Computed values

[r2SCAN] Sc3HgN in Pm-3m: incompressibility = 121 GPa
[PBEsol] Ti6CO2 in P-31m: ΔH_f = -1.51 eV atom⁻¹
[r2SCAN] Ba2V5O9 in P4/mmm (remark: the magnetic order is undecided): magnetic moment per atom = 0.00 μ_B/atom
[r²SCAN+rVV10] Zr4C3N in R-3m: G = 184 GPa, tensile modulus = 440 GPa
[HSE06] LaCuOS in P4/nmm: calculated bandgap energy = 2.99 eV; vs measured: band gap = 3.1 eV (298 K)
[r2SCAN] CaRh2P2 in I4/mmm, (001) face: surface energy σ = 0.99 J m⁻²
[r2SCAN] Hf2PdAl3 in P63/mmc, (20-21) face: surface energy σ = 1.86 J m⁻²
[r2SCAN] Ti4Ta2Nb5 in P-1, (-121) face: work function φ = 4.38 eV
[HSE06] Fe2WO6 in P42/mnm: calculated minimum direct band gap = 3.26 eV, volumetric mass density = 6.79 g/cm3, decomposition energy ΔE_d (compound minus competing phases) = 34 meV per atom
[r²SCAN+U] ZnGa2O4 spinel, (311) face (remark: may be polar): surface energy σ = 1.56 J m⁻²
[r2SCAN] DyP in Fm-3m, (100) face: work function φ = 4.11 eV
[r2SCAN] Cu2GaBS4 in I-4, (101) face: surface energy σ = 0.49 J m⁻²
[HSEsol] BaAgSF in P4/nmm: calculated bandgap energy = 2.50 eV
[PET-MAD] HfPd12Pb3 in P4/mmm, (001) face: adsorption energy of intact H2 from a machine-learned potential, with geometries optimized by the same potential = -0.17 eV
[r2SCAN] Ba5Bi3O11 in Amm2: largest local moment = 0.16 μ_B, magnetic polarization J = 0.00 T, magnitude of the spin polarization at the Fermi level = 0.00 %, energy change from FM to the most stable non-FM ordering = -7 meV per magnetic atom
[r2SCAN] YPd2In2 in P21/m: mean energy for a set of vacant lattice sites = 1.14 eV